Calculated properties

Calculations on YCa2C6 (C2/m) with r2SCAN meta-GGA yield a least plasma energy over polarisations of 0.97 eV, a ratio of the second-greatest to the greatest of the three principal plasma energies of 0.79, a share of sunlight that a flat surface absorbs of 56 %, a transmittance of daylight through a film 10 nm thick of 92 %, a plasmonic quality −ε1/ε2 at 633 nm of 0.72 and a reflectance at 633 nm of 35 %.
Calculations on YTe3 (Cmcm) (wavelength: 633, thickness: 10) with r2SCAN+rVV10 yield a least plasma energy over polarisations of 0.62 eV, a ratio of the second-greatest to the greatest of the three principal plasma energies of 0.96, a reflectance at 633 nm of 64 %, a plasmonic quality −ε1/ε2 at 633 nm of 1.09, a lightness L* of 73 and a redness a* of 17.
With r2SCAN meta-GGA, we obtain for Ba3RbO2 (P2_1/m) a least plasma energy over polarisations of 1.26 eV, a ratio of the second-greatest to the greatest of the three principal plasma energies of 0.90, a share of sunlight that a flat surface absorbs of 48 %, a transmittance of daylight through a film 10 nm thick of 95 %, a plasmonic quality −ε1/ε2 at 633 nm of 1.36 and a reflectance at 633 nm of 51 %.
Calculations on W2FeO6 (Immm) (wavelength: 633, thickness: 10) with r2SCAN meta-GGA yield a least plasma energy over polarisations of 2.86 eV, a ratio of the second-greatest to the greatest of the three principal plasma energies of 0.71, a width of the clear window above the lowest plasmon of 0.20 eV, a reflectance at 633 nm of 51 %, a plasmonic quality −ε1/ε2 at 633 nm of 1.39 and a lightness L* of 46.
Calculations on ZrCa4N3 (R-3m) with r2SCAN meta-GGA yield a least plasma energy over polarisations of 0.65 eV, a ratio of the second-greatest to the greatest of the three principal plasma energies of 1, a share of sunlight that a flat surface absorbs of 60 %, a transmittance of daylight through a film 10 nm thick of 65 %, a plasmonic quality −ε1/ε2 at 633 nm of 0.00 and a reflectance at 633 nm of 22 %.
With r2SCAN+rVV10, we obtain for Ag3Rb4O2 (P321) (wavelength: 633, thickness: 10) a least plasma energy over polarisations of 0.19 eV, a ratio of the second-greatest to the greatest of the three principal plasma energies of 0.98, a width of the clear window above the lowest plasmon of 0.49 eV, a reflectance at 633 nm of 59 %, a plasmonic quality −ε1/ε2 at 633 nm of 1.42 and a lightness L* of 77.
With r2SCAN meta-GGA, we obtain for AlSi7C8 (F-43m) a least plasma energy over polarisations of 2.69 eV, a ratio of the second-greatest to the greatest of the three principal plasma energies of 1, a share of sunlight that a flat surface absorbs of 72 %, a transmittance of daylight through a film 10 nm thick of 94 %, a plasmonic quality −ε1/ε2 at 633 nm of 0.00 and a reflectance at 633 nm of 7 %.
With r2SCAN+rVV10, we obtain for Mn3Y2PbTe14 (P4mm) (wavelength: 633, thickness: 10) a least plasma energy over polarisations of 0.07 eV, a ratio of the second-greatest to the greatest of the three principal plasma energies of 1, a width of the clear window above the lowest plasmon of 0.00 eV, a reflectance at 633 nm of 56 %, a plasmonic quality −ε1/ε2 at 633 nm of 0.03 and a lightness L* of 65.
Calculations on AcTa2O6 (P4/mmm) with r2SCAN meta-GGA yield a least plasma energy over polarisations of 2.76 eV, a ratio of the second-greatest to the greatest of the three principal plasma energies of 1, a share of sunlight that a flat surface absorbs of 63 %, a transmittance of daylight through a film 10 nm thick of 94 %, a plasmonic quality −ε1/ε2 at 633 nm of 0.00 and a reflectance at 633 nm of 4 %.
Calculations on GaSn2Ge2 (I-4) (wavelength: 633, thickness: 10) with r2SCAN+rVV10 yield a least plasma energy over polarisations of 4.12 eV, a ratio of the second-greatest to the greatest of the three principal plasma energies of 0.96, a reflectance at 633 nm of 35 %, a plasmonic quality −ε1/ε2 at 633 nm of 0.00, a lightness L* of 64 and a redness a* of 4.
With r2SCAN+rVV10, we obtain for Ga2Er7Si6 (Immm) (wavelength: 633, thickness: 10) a least plasma energy over polarisations of 1.80 eV, a ratio of the second-greatest to the greatest of the three principal plasma energies of 0.43, a reflectance at 633 nm of 43 %, a plasmonic quality −ε1/ε2 at 633 nm of 0.00, a lightness L* of 73 and a redness a* of -2.
Calculations on NaCaNb2O6 (Pmn21) with r2SCAN meta-GGA yield a least plasma energy over polarisations of 3.46 eV, a ratio of the second-greatest to the greatest of the three principal plasma energies of 0.99, a share of sunlight that a flat surface absorbs of 59 %, a transmittance of daylight through a film 10 nm thick of 96 %, a plasmonic quality −ε1/ε2 at 633 nm of 0.00 and a reflectance at 633 nm of 1 %.
With DFT (PBEsol), we obtain for rock-salt YTe (Fm-3m) (wavelength: 633, thickness: 10) a least plasma energy over polarisations of 5.85 eV, a ratio of the second-greatest to the greatest of the three principal plasma energies of 1, a reflectance at 633 nm of 35 %, a plasmonic quality −ε1/ε2 at 633 nm of 0.28, a lightness L* of 52 and a redness a* of 23.
With r2SCAN meta-GGA, we obtain for Cs3Pt3In5 (P-6m2) a least plasma energy over polarisations of 0.51 eV, a ratio of the second-greatest to the greatest of the three principal plasma energies of 1, a share of sunlight that a flat surface absorbs of 57 %, a transmittance of daylight through a film 10 nm thick of 44 %, a plasmonic quality −ε1/ε2 at 633 nm of 0.00 and a reflectance at 633 nm of 44 %.
Calculations on Bi6Ba5O18 (P321) with r2SCAN meta-GGA yield a least plasma energy over polarisations of 3.58 eV, a ratio of the second-greatest to the greatest of the three principal plasma energies of 0.98, a share of sunlight that a flat surface absorbs of 56 %, a transmittance of daylight through a film 10 nm thick of 86 %, a plasmonic quality −ε1/ε2 at 633 nm of 0.00 and a reflectance at 633 nm of 4 %.
Calculations on SrLaC4 (C2/m) with r2SCAN meta-GGA yield a least plasma energy over polarisations of 2.65 eV, a ratio of the second-greatest to the greatest of the three principal plasma energies of 0.84, a share of sunlight that a flat surface absorbs of 51 %, a transmittance of daylight through a film 10 nm thick of 95 %, a plasmonic quality −ε1/ε2 at 633 nm of 0.86 and a reflectance at 633 nm of 34 %.
Calculations on V2Ta6CaSr7O24 (R32) (wavelength: 555, thickness: 200) with r2SCAN meta-GGA yield a least plasma energy over polarisations of 2.05 eV, a ratio of the second-greatest to the greatest of the three principal plasma energies of 0.99, a width of the clear window above the lowest plasmon of 0.22 eV, a reflectance at 555 nm of 5 %, a plasmonic quality −ε1/ε2 at 555 nm of 0.00 and a lightness L* of 33.
With r2SCAN meta-GGA, we obtain for Ag3Sc (I4/mmm) (wavelength: 633, thickness: 10) a least plasma energy over polarisations of 3.38 eV, a ratio of the second-greatest to the greatest of the three principal plasma energies of 1, a reflectance at 633 nm of 54 %, a plasmonic quality −ε1/ε2 at 633 nm of 0.14, a lightness L* of 74 and a redness a* of 6.
Calculations on Be12SiB6 (P1) with r2SCAN meta-GGA yield a least plasma energy over polarisations of 4.82 eV, a ratio of the second-greatest to the greatest of the three principal plasma energies of 0.95, a share of sunlight that a flat surface absorbs of 43 %, a transmittance of daylight through a film 10 nm thick of 86 %, a plasmonic quality −ε1/ε2 at 633 nm of 1.67 and a reflectance at 633 nm of 65 %.
With r2SCAN meta-GGA, we obtain for LaCaO2 (I4_1/amd) a least plasma energy over polarisations of 4.41 eV, a ratio of the second-greatest to the greatest of the three principal plasma energies of 1, a share of sunlight that a flat surface absorbs of 35 %, a transmittance of daylight through a film 10 nm thick of 91 %, a plasmonic quality −ε1/ε2 at 633 nm of 4.01 and a reflectance at 633 nm of 81 %.
Calculations on Y3Ba2Te4F2 (P-3m1) with r2SCAN+rVV10 yield a least plasma energy over polarisations of 0.96 eV, a ratio of the second-greatest to the greatest of the three principal plasma energies of 1, a share of sunlight that a flat surface absorbs of 55 %, a transmittance of daylight through a film 200 nm thick of 12 %, a plasmonic quality −ε1/ε2 at 555 nm of 0.00 and a reflectance at 555 nm of 8 %.
With r2SCAN meta-GGA, we obtain for TaY4N5 (C2/m) a least plasma energy over polarisations of 4.05 eV, a ratio of the second-greatest to the greatest of the three principal plasma energies of 0.95, a share of sunlight that a flat surface absorbs of 47 %, a transmittance of daylight through a film 200 nm thick of 10 %, a plasmonic quality −ε1/ε2 at 555 nm of 0.00 and a reflectance at 555 nm of 11 %.
Calculations on Mg2LiSbP (Cmcm) (wavelength: 1064, thickness: 10) with r2SCAN meta-GGA yield a least plasma energy over polarisations of 0.14 eV, a ratio of the second-greatest to the greatest of the three principal plasma energies of 0.47, a width of the clear window above the lowest plasmon of 0.07 eV, a reflectance at 1064 nm of 42 %, a plasmonic quality −ε1/ε2 at 1064 nm of 4.07 and a lightness L* of 59.
Calculations on In4Zn12MgLi12Ge16 (I-43m) with r2SCAN meta-GGA yield a least plasma energy over polarisations of 4.49 eV, a ratio of the second-greatest to the greatest of the three principal plasma energies of 1, a share of sunlight that a flat surface absorbs of 36 %, a transmittance of daylight through a film 10 nm thick of 75 %, a plasmonic quality −ε1/ε2 at 633 nm of 1.75 and a reflectance at 633 nm of 70 %.
With r2SCAN meta-GGA, we obtain for MgTaN2 (R-3m) a least plasma energy over polarisations of 2.86 eV, a ratio of the second-greatest to the greatest of the three principal plasma energies of 1, a share of sunlight that a flat surface absorbs of 46 %, a transmittance of daylight through a film 200 nm thick of 36 %, a plasmonic quality −ε1/ε2 at 555 nm of 0.00 and a reflectance at 555 nm of 17 %.
With r2SCAN meta-GGA, we obtain for Pt3S2 (R-3m) (wavelength: 633, thickness: 10) a least plasma energy over polarisations of 1.83 eV, a ratio of the second-greatest to the greatest of the three principal plasma energies of 1, a reflectance at 633 nm of 54 %, a plasmonic quality −ε1/ε2 at 633 nm of 0.47, a lightness L* of 79 and a redness a* of -3.
With r2SCAN meta-GGA, we obtain for spinel Ti2LiO4 (Fd-3m) a least plasma energy over polarisations of 2.20 eV, a ratio of the second-greatest to the greatest of the three principal plasma energies of 1, a share of sunlight that a flat surface absorbs of 76 %, a transmittance of daylight through a film 10 nm thick of 98 %, a plasmonic quality −ε1/ε2 at 633 nm of 0.00 and a reflectance at 633 nm of 3 %.
With r2SCAN meta-GGA, we obtain for Mg4ZnTi15N20 (P4/m) a least plasma energy over polarisations of 5.08 eV, a ratio of the second-greatest to the greatest of the three principal plasma energies of 0.92, a share of sunlight that a flat surface absorbs of 49 %, a transmittance of daylight through a film 10 nm thick of 67 %, a plasmonic quality −ε1/ε2 at 633 nm of 0.00 and a reflectance at 633 nm of 12 %.
Calculations on W3Nb2Ti2Si4N13 (P3m1) (wavelength: 555, thickness: 200) with DFT (PBEsol) yield a least plasma energy over polarisations of 0.00 eV, a ratio of the second-greatest to the greatest of the three principal plasma energies of 1, a width of the clear window above the lowest plasmon of 0.00 eV, a reflectance at 555 nm of 17 %, a plasmonic quality −ε1/ε2 at 555 nm of 0.00 and a lightness L* of 50.
With r2SCAN meta-GGA, we obtain for Ta3TiSr4O12 (P4/mmm) (wavelength: 633, thickness: 10) a least plasma energy over polarisations of 2.60 eV, a ratio of the second-greatest to the greatest of the three principal plasma energies of 0.62, a width of the clear window above the lowest plasmon of 2.75 eV, a reflectance at 633 nm of 66 %, a plasmonic quality −ε1/ε2 at 633 nm of 2.17 and a lightness L* of 40.
Calculations on C17H50Br (P1) with r2SCAN meta-GGA yield a least plasma energy over polarisations of 0.00 eV, a ratio of the second-greatest to the greatest of the three principal plasma energies of 0.13, a share of sunlight that a flat surface absorbs of 81 %, a transmittance of daylight through a film 10 nm thick of 98 %, a plasmonic quality −ε1/ε2 at 633 nm of 0.00 and a reflectance at 633 nm of 23 %.
Calculations on Tb3PS2 (Immm) with r2SCAN meta-GGA yield a least plasma energy over polarisations of 4.95 eV, a ratio of the second-greatest to the greatest of the three principal plasma energies of 0.92, a share of sunlight that a flat surface absorbs of 38 %, a transmittance of daylight through a film 200 nm thick of 6 %, a plasmonic quality −ε1/ε2 at 555 nm of 0.00 and a reflectance at 555 nm of 11 %.